| compound | space group | system | theory | remark | result | observed |
|---|---|---|---|---|---|---|
| epsilon-W2C | - | (11-20) facet, 7.8 Å film | HSEsol | - | calculated E_gap 0.00 eV | bulk W2C (orthorhombic, Pbcn): band gap 0 eV (metallic, no gap) |
| AlGaNP | Pmc21, No. 26 | - | DFT-LDA | doubtful: it includes the strain energy of another functional's geometry | ΔHf -0.74 eV/atom | - |
| Al4CoY2Ge2 | - | film with its surfaces parallel to the (001) planes, about 10 Å thick (on the ordered crystal's own axes), with Sc for the outermost Y | DFT (PBEsol) | - | DOS within ~0.2 eV of EF 0.601 states/eV per atom | - |
| In4GeS3 | Pmmn, No. 59 | - | DFT-LDA | - | DOS within ~0.4 eV of EF 0.248 states/eV per atom | - |